Computed values

Task: estimate the DFT (r2SCAN) result for CsPbRhF$_{6}$ (space group Imma).
Answer: energy above the hull (EAH) 19 meV atom⁻¹, cohesive energy (E$_{coh}$) 3.95 eV atom⁻¹, D$_{calc}$ 5.66 g/cm³ and ΔE$_{f}$ with SOC -2.333 eV atom⁻¹

Q: What does r²SCAN+rVV10 give for KScSe$_{4}$ (space group P4/nbm)?
A: The effective mass of electrons in the (001) plane is 0.45 m₀ and the electron effective mass along the c axis is 7.3 m₀.

Q: What does DFT (r2SCAN) give for Ni$_{2}$HfSb (space group P6$_{3}$/mmc)?
A: The N(E$_{F}$) including spin-orbit coupling is 0.66 per eV per atom.

Task: estimate the DFT (r2SCAN) result for BaCa$_{2}$WN$_{4}$ (space group Pbca).
Answer: hole effective mass along [001] 6.2 m₀, hole effective mass along b 7.1 m₀ and hole effective mass along the a axis 7.5 m₀